Computed values

r2SCAN + SOC run on Sr2CaO3 (space group No. 70), p-type transport finished: Seebeck coefficient at 900 K (doping 1e+18 per cm³) = 856 μV/K, Seebeck coefficient at 900 K (doping 1e+19 per cm³) = 658 μV/K, Seebeck coefficient at 900 K (doping 1e+20 per cm³) = 460 μV/K, Seebeck coefficient at 900 K (doping 1e+21 per cm³) = 264 μV/K